Within the study of adsorption in the RPA (on RPBE's orbitals and structures), the (0 1 0) facet of Rh-Cu-Zn compound Rh₂CuZn₃ in Cmmm, #65 is found to have a RPA site-preference energy of CO (top minus best other site) of -0.33 eV.

FeGa₈(BF₃)(BF₄)₇(0 0 1) in P1, #1 was studied in DFT-r2SCAN (remark: perhaps lowered by a distortion), where its specific surface energy equals 0.15 J/m².

Within DFT-r2SCAN, the (0 2 1) facet of iron zirconium tungsten nitride FeZr₂₄W₇N₄₈ in Cm, #8 is found to have a specific surface energy of 1.02 J/m².

the Zr-Sn compound Zr₅Sn₃ in P6₃/mcm, #193 was studied in DFT (LDA), where its bulk modulus B equals 121 GPa.

Within RPBE, the (110) surface of Mg4PdGa in F-43m is found to have a chlorine adsorption energy calculated with the RPBE functional of -2.07 eV.

Within DFT-r2SCAN, the indium gallium arsenide InGa₂As₃ in Cc, #9 is found to have a bulk modulus B of 67 GPa.

Within DFT-r2SCAN, PtGe15Te8Se8 in P1 is found to have a modulus of rigidity (G) of 18 GPa and an elastic modulus (E) of 45 GPa.

gadolinium oxynitrate in Cmme, #67 was studied in r2SCAN+rVV10, where its average volume per atom equals 13.1 Å^3/atom.